DFT results

| Crystal | Space group | Method | Result |
|---|---|---|---|
| AsBi3Te3 | P2_1/m, monoclinic | r²SCAN+rVV10 | density ρ 7.70 g/cm³; E_hull (compound itself excluded from the hull) 73 meV atom⁻¹; cohesive energy 2.73 eV per atom |
| Au8Mg7OsSn9Y2 | Imm2, orthorhombic | DFT-PBEsol | density ρ 8.67 g/cm³; Fermi-level density of states 0.46 per eV per atom |
| AlHgNb6 | P4/nmm, tetragonal | DFT-r2SCAN | density ρ 8.93 g/cm³; cohesive energy 5.40 eV per atom; Fermi-level density of states 0.732 per eV per atom |
| Li2O12RbSi4Ta | C2, monoclinic | DFT-r2SCAN | density ρ 4.03 g/cm³; E_hull (compound itself excluded from the hull) 13 meV atom⁻¹; cohesive energy 6.15 eV per atom |
| F5GdKLi | P2_1/c, monoclinic | DFT-r2SCAN | density ρ 4.43 g/cm³; E_hull (compound itself excluded from the hull) 11 meV atom⁻¹; cohesive energy 5.12 eV per atom |
| DyK2O6Re | Fm-3m, cubic | PBE0 | density ρ 6.22 g/cm³; E_hull (compound itself excluded from the hull) 49 meV atom⁻¹ |
| AuF31Ge16 | P1, triclinic | r²SCAN+D4 | density ρ 4.19 g/cm³ |
| Cu2O3Si | P6_3/m, hexagonal | DFT-r2SCAN | density ρ 4.33 g/cm³; E_hull (compound itself excluded from the hull) 163 meV atom⁻¹; cohesive energy 5.10 eV per atom |
| AlCaLaO6Si | F-43m, cubic | DFT-r2SCAN | density ρ 5.44 g/cm³; E_hull (compound itself excluded from the hull) 93 meV atom⁻¹; cohesive energy 6.50 eV per atom |
| Ni3Pd9Ti4 | Amm2, orthorhombic | DFT-r2SCAN | density ρ 9.85 g/cm³; E_hull (compound itself excluded from the hull) 32 meV atom⁻¹; cohesive energy 4.93 eV per atom; Fermi-level density of states 0.26 per eV per atom |
| BeO3Sr2 | C2/c, monoclinic | DFT-r2SCAN | density ρ 4.38 g/cm³; cohesive energy 5.55 eV per atom |
| P3Sc4 | I-43d, cubic | DFT-r2SCAN | density ρ 3.63 g/cm³; E_hull (compound itself excluded from the hull) 43 meV atom⁻¹; cohesive energy 5.21 eV per atom; Fermi-level density of states 0.92 per eV per atom |
| S16V9 | Pm, monoclinic | DFT-r2SCAN | density ρ 3.59 g/cm³; E_hull (compound itself excluded from the hull) 72 meV atom⁻¹; cohesive energy 4.63 eV per atom |
| Na2SSe2Sn | C2/m, monoclinic | DFT-r2SCAN | density ρ 4.23 g/cm³; E_hull (compound itself excluded from the hull) 5 meV atom⁻¹; cohesive energy 3.20 eV per atom |
| MgNiO6Pr2 | P2_1/c, monoclinic | DFT-r2SCAN | density ρ 6.80 g/cm³; E_hull (compound itself excluded from the hull) -42 meV atom⁻¹ |
| Ce2GaPt6 | C2/m, monoclinic | DFT-r2SCAN | density ρ 14.99 g/cm³; E_hull (compound itself excluded from the hull) 11 meV atom⁻¹; cohesive energy 6.00 eV per atom; Fermi-level density of states 0.89 per eV per atom |
| Cs3Se5VZn | C2/m, monoclinic | r²SCAN+rVV10 | density ρ 4.33 g/cm³; E_hull (compound itself excluded from the hull) 24 meV atom⁻¹; cohesive energy 3.45 eV per atom |
| CsSe30Zr28 | P-6, hexagonal | DFT-r2SCAN | density ρ 6.72 g/cm³; E_hull (compound itself excluded from the hull) 29 meV atom⁻¹; cohesive energy 5.54 eV per atom; Fermi-level density of states 0.13 per eV per atom |
| Ca5O4S | R-3m, rhombohedral | DFT-r2SCAN | density ρ 3.20 g/cm³; E_hull (compound itself excluded from the hull) 95 meV atom⁻¹; cohesive energy 5.45 eV per atom |
| Al4As2CsIr10Zn4 | P4/mmm, tetragonal | DFT-r2SCAN | density ρ 12.65 g/cm³; E_hull (compound itself excluded from the hull) 71 meV atom⁻¹; cohesive energy 5.25 eV per atom; Fermi-level density of states 0.30 per eV per atom |
| GaMg2N4Sb | Pc, monoclinic | r²SCAN+rVV10 | density ρ 4.80 g/cm³; E_hull (compound itself excluded from the hull) 7 meV atom⁻¹; cohesive energy 4.21 eV per atom |
| Os4Ti5 | P-3m1, trigonal | DFT-r2SCAN | density ρ 12.45 g/cm³; E_hull (compound itself excluded from the hull) 16 meV atom⁻¹; cohesive energy 6.92 eV per atom; Fermi-level density of states 0.33 per eV per atom |
| C3Te2Zr4 | P6_3/mmc, hexagonal | DFT-r2SCAN | density ρ 6.54 g/cm³; E_hull (compound itself excluded from the hull) 239 meV atom⁻¹; cohesive energy 6.35 eV per atom; Fermi-level density of states 0.51 per eV per atom |
| BIrPd2 | Pnma, orthorhombic | DFT-r2SCAN | density ρ 13.69 g/cm³; E_hull (compound itself excluded from the hull) 192 meV atom⁻¹; cohesive energy 5.44 eV per atom; Fermi-level density of states 0.87 per eV per atom |
| AlLiNb2O12Ta2 | Cmm2, orthorhombic | DFT-r2SCAN | density ρ 6.50 g/cm³; E_hull (compound itself excluded from the hull) 35 meV atom⁻¹; cohesive energy 6.76 eV per atom |
| SrCoAl4 | P6/mmm | DFT-r2SCAN | density ρ 3.66 g/cm³; E_hull (compound itself excluded from the hull) 78 meV atom⁻¹; cohesive energy 3.79 eV per atom; Fermi-level density of states 0.26 per eV per atom |
| CaMg4Se4S | I4/m | r²SCAN+rVV10 | density ρ 3.86 g/cm³; E_hull (compound itself excluded from the hull) 30 meV atom⁻¹; cohesive energy 4.00 eV per atom |
| BiCu4Na2O8 | P2/c, monoclinic | DFT-r2SCAN | density ρ 5.64 g/cm³; E_hull (compound itself excluded from the hull) 39 meV atom⁻¹; cohesive energy 3.86 eV per atom |
| CsSc3Te4 | R-3m, rhombohedral | DFT-r2SCAN | density ρ 5.22 g/cm³; E_hull (compound itself excluded from the hull) -3 meV atom⁻¹; cohesive energy 4.14 eV per atom; Fermi-level density of states 0.34 per eV per atom |
| Cs2CuTaSe4 | Pmmn | r²SCAN+rVV10 | density ρ 5.25 g/cm³; E_hull (compound itself excluded from the hull) 6 meV atom⁻¹; cohesive energy 4.26 eV per atom |
| SrNb2O4 | Pbcm | DFT-r2SCAN | density ρ 5.95 g/cm³; E_hull (compound itself excluded from the hull) 22 meV atom⁻¹; cohesive energy 6.59 eV per atom |
| LuO4Pa | P4/mmm, tetragonal | DFT-r2SCAN | density ρ 10.38 g/cm³; E_hull (compound itself excluded from the hull) -126 meV atom⁻¹; cohesive energy 7.66 eV per atom |